{"compound": "C1 Si7", "space_group": "P-43m", "system": "+3.6% shear, axes [110] and [001]", "method": "GGA-PBE", "mean density of states in a window of roughly ±0.2 eV centred on E_F [states/eV per atom]": 0.058}
{"compound": "γ-Si3N4", "space_group": "Fd-3m", "method": "GGA-PBE", "lowest Γ-point phonon frequency excluding acoustic modes (imaginary reported as negative) [cm-1]": 304.8, "⟨ε_∞⟩": 5.296, "lab value": "Si3N4 (phase not stated): electronic permittivity 4"}
{"compound": "Al1 Ga1 In1 P3", "space_group": "Imm2", "system": "+1.5% biaxial strain parallel to (001)", "method": "PBE+D3(BJ)", "calculated lowest direct band-gap energy E_dir [eV]": 1.328}
{"compound": "Ba2AlTaO6", "space_group": "P4/mmm", "system": "+1% biaxial strain in the (001) plane", "method": "r²SCAN", "remark": "doubtful", "conduction-band effective mass [m₀]": 0.45}